Computed values

DD-RSH-CAM gives N on Se's site in Ge4Se3S in P-1 (an ordered alloy, on the 2i site with 3 Ge neighbours at a mean 2.56 Å) (remark: a lower state may be missing; a further charge may be stable; this method missed its lab check) a max. stable charge state q of 0.00 e and a lower limit of the stable charge states of -1 e.
r²SCAN on HSE06 geometries predicts that an Al-on-Hf substitution adjacent to a N-on-O substitution in ordered Hf0.5Zr0.5O2 in Pc, monoclinic (polar orthorhombic phase, Hf and Zr in alternate (001) planes, charge +3, spin 1/2, on the O site with 2 Hf and 1 Zr at a mean 2.11 Å, about C1 symmetry, nucleus: O with 1 N at 1.34 Å and 2 Zr at 2.22 to 2.32 Å, 1.34 Å from the atom with the most spin) has a ¹⁷O NQCC of -12.8 MHz and a local spin population from Voronoi analysis of 0.126 electrons.
RPBE at r²SCAN's lattice gives a Mg-on-Si substitution adjacent to a Ti-on-Si substitution in 4H-carborundum in P63mc, hexagonal (4H polytype, -2 charge state, C1 symmetry) an average distance between the defect Mg atom and 4 neighboring C atoms of 2.081 Å.
harmonic transition-state theory on optB88-vdW//rev-vdW-DF2 predicts that the reaction Mo(N(CH3)2)4* → Mo(N(CH3)2)3* + N(CH3)2* on Mo(321) precovered with 5.4 Al per nm² (simulation cell of 1.67 nm² in the surface plane) (remark: the same calculation in rev-vdW-DF2 missed its lab check on clean surfaces' barriers; may be too fast, as any rise to the separated fragments isn't counted) has a lg(k_fwd/s⁻¹) at 200 °C of 12.4, a lg(k_fwd/s⁻¹) at 300 °C of 12.6, a lg(k_fwd/s⁻¹) at 400 °C of 12.8 and a log10 of the reaction probability per gas-surface collision at 300 °C of 0.0.
transition-state theory on RPBE//r²SCAN+rVV10 predicts that the reaction W(CO)6 → W(CO)5* + CO* (dissociative adsorption) on bare Ag(111) surface (1.15 nm² slab cell) (remark: r2SCAN+rVV10 missed its lab check on barriers) has a decadic logarithm of the rate per available site in 1/s, from the gas phase over the barrier, at 1 Torr and 100 °C of -31.2, a decadic logarithm of the rate per available site in 1/s, from the gas phase over the barrier, at 1 Torr and 200 °C of -24.5, a decadic logarithm of the rate per available site in 1/s, from the gas phase over the barrier, at 1 Torr and 300 °C of -20.1 and a decadic logarithm of the rate per available site in 1/s, from the gas phase over the barrier, at 1 Torr and 400 °C of -17.0.
HSE06 hybrid DFT gives interstitial oxygen in amorphous indium gallium zinc oxide (In:Ga:Zn = 4:1:1) (at a site where it rests at charge 0 as a peroxide ion, with O bonded to Ga at 2.00 Å, In at 2.26 Å, Zn at 2.30 Å, and O bonded to Zn at 1.99 Å, Ga at 2.03 Å, In at 2.28 Å) (remark: a learned potential made the glass; not checked against measurements, and a related check on crystals missed; one site in one model; includes a lasting rearrangement of the glass) a transition level (0/2−) above Ev of 1.33 eV.
r²SCAN+rVV10 predicts that the band of the rock of SiH3 bonded to O (2 modes per cell) at the reacting site after the step O-H* + SiH3(NiPr2) → O-SiH3* + HNiPr2 on low-cristobalite SiO2(101) (single-silanol coverage: 4.9 nm⁻²) (lateral cell size 1.6 nm²) (remark: such values missed their lab check in r2SCAN+rVV10; the product may have lower forms; less sure, as it couples to atoms that were held) has an ω_harm (lowest mode of the band) of 736 cm^-1, a harmonic wavenumber of the highest mode in the band of 750 cm^-1, a vibrational wavenumber (harmonic, probing field normal to the surface) of 736 cm^-1 and a ν̃_harm for in-plane polarised light of 745 cm^-1.
HSE06 ΔSCF on r²SCAN+rVV10 geometries predicts that an O atom (in C9H21O3Ti; bonded to C and Ti) of the adsorbed product of the step Ti(OiPr)4 → Ti(OiPr)3* + OiPr* on bare (-111) surface of monoclinic HfO2 (coverage 0.76 × 10¹⁴ cm⁻²) (remark: not checked against measurements; the product may have lower forms) has a ΔEB O 1s vs. gas-phase Ti(OiPr)4 O bonded to C and Ti of 0.35 eV.